[PBEsol+D3] cubic BaF2 (Fm-3m), (110) surface, 10.9 Å film: surface energy γ = 0.6 J m-2; vs experiment: BaF2 (Fm-3m): surface energy 0.28 J/m² (single crystal, solid-vapour)
[MACE-MPA-0 (machine-learned potential)] MnRuNiAl(110) surface (F-43m, #216), t_film = 6.2 Å: surface energy γ = 1.9 J m-2
[MACE-MPA-0 (machine-learned potential)] Mn3Fe2Co2 (R-3m), (10-11) surface, 10.5 Å film: surface energy γ = 2.8 J m-2
[LAK] RuSeTe (P213), (001) surface, 12.3 Å film (remark: doubtful: it includes the strain energy of another functional's geometry): surface energy γ = 0.7 J m-2
[DFT (PBEsol)] Ti4TaRu3Al2 (P4mm), (110) surface, 6.4 Å film: surface energy γ = 2.2 J m-2
[hybrid DFT (HSE06)] Zr2PdSi2 (Immm), (100) surface, 5.7 Å film (remark: doubtful: it includes the strain energy of another functional's geometry): surface energy γ = 2.2 J m-2
[SCAN] Ba2NH(11-20) surface (P-3m1, #164), t_film = 3.9 Å (remark: doubtful: it includes the strain energy of another functional's geometry): surface energy γ = 0.4 J m-2
[DFT (LDA)] WC-type ZrSe(11-20) surface (P-6m2, #187), t_film = 21.2 Å (remark: doubtful: it includes the strain energy of another functional's geometry): surface energy γ = 1.7 J m-2
[PET-MAD-S 1.6 (machine-learned potential)] Sr2Pd (Pnma), (001) surface, 4.8 Å film: surface energy γ = 0.3 J m-2
[mBEEF] Sr2GeNAs(010) surface (P21/m, #11), t_film = 7.9 Å (remark: doubtful: it includes the strain energy of another functional's geometry): surface energy γ = 0.4 J m-2
[SG4] Ni2AuSn2Sb2(10-11) surface (R-3m, #166), t_film = 7.3 Å (remark: doubtful: it includes the strain energy of another functional's geometry): surface energy γ = 0.7 J m-2
[HSE12] CaAu3Zn3(0001) surface (P63/m, #176), t_film = 6.3 Å (remark: doubtful: it includes the strain energy of another functional's geometry): surface energy γ = 0.9 J m-2
[hybrid DFT (HSE06)] ZrF4 (P21/c), (001) surface, 3.8 Å film: surface energy γ = 0.4 J m-2
[DFT (LDA)] LaRuIrB2 (I-4m2), (100) surface, 3.9 Å film (remark: doubtful: it includes the strain energy of another functional's geometry): surface energy γ = 2.2 J m-2
[MACE-MPA-0 (machine-learned potential)] δ-Pd2Al3(11-20) surface, t_film = 4.2 Å: surface energy γ = 1.2 J m-2
[DFT (r2SCAN)] Ca3Ir2B (C2/c), (100) surface, 13.4 Å film: surface energy γ = 1.1 J m-2
[r²SCAN-L] Mg2Zn2S3Te(010) surface (Cm, #8), t_film = 10.0 Å (remark: doubtful: it includes the strain energy of another functional's geometry): surface energy γ = 0.4 J m-2
[DFT (r2SCAN)] ZrTiSi4 (Pmma), (100) surface, 3.6 Å film: surface energy γ = 1.6 J m-2
[PET-MAD-S 1.6 (machine-learned potential)] InGaAsSb(110) surface (P2221, #17), t_film = 13.0 Å: surface energy γ = 0.5 J m-2
[DFT (LDA)] Sn5SSe4(100) surface (I4/mmm, #139), t_film = 8.4 Å (remark: doubtful: it includes the strain energy of another functional's geometry): surface energy γ = 0.5 J m-2
[HSE12s] VIr3(10-10) surface (P63/mmc, #194), t_film = 9.4 Å (remark: doubtful: it includes the strain energy of another functional's geometry): surface energy γ = 3.3 J m-2
[PET-OMat-S (machine-learned potential)] Mg3PdGa2Al3(10-10) surface (P-62m, #189), t_film = 17.8 Å: surface energy γ = 0.8 J m-2
[r²SCAN+SOC] Rb2SrSnTe4(001) surface (I-42m, #121), t_film = 15.9 Å (remark: doubtful: it includes the strain energy of another functional's geometry): surface energy γ = 0.5 J m-2
[hybrid DFT (HSE06)] Sc2Ir3Ga(10-10) surface (P-3m1, #164), t_film = 3.8 Å (remark: doubtful: it includes the strain energy of another functional's geometry): surface energy γ = 2.3 J m-2